DFT results

amorphous SiO2 with a methylated surface, used as a model of SiOCH, having 2.8 Si-CH3 and 1.4 OH per square nanometer, reaction O-H* + Ru(EtCp)2 → O-Ru(EtCp)* + EtCpH (Ru(EtCp)2 = bis(ethylcyclopentadienyl)ruthenium) at a full inhibitor layer of (diethylamino)trimethylsilane (bound by SiMe3(NEt2) + H* → SiC3H9* + C4H11N; 0.7 per nm²), 1.45 nm² supercell by r2SCAN+rVV10 (remark: one patch of a glass that a learned potential made; the slab may have a lower form) => r‡(H–C) for the reacting atoms 1.36 Å, r‡(Ru–O) for the reacting atoms 2.14 Å, r‡(O–H) for the reacting atoms 1.26 Å, d(Ru–C)_TS, shortest of 5 reacting pairs 2.16 Å, maximum reacting Ru-C separation at the transition state among 5 3.00 Å